Simulation summary

compound	space group	system	method	remark	equilibrium activation energy of diffusion by vacancies, from its most stable site [eV]
Re	No. 194	antimony impurity atoms dissolved	PBEsol on r2SCAN geometries	the same calculation in r2SCAN missed its lab check on differences between solutes	4.95
Mo	Im-3m	dissolved Bi	DFT (r2SCAN)	this method missed its lab check on differences between solutes	4.03
Os	No. 194	chromium impurity atoms dissolved	DFT (r2SCAN)	this method missed its lab check on differences between solutes	6.30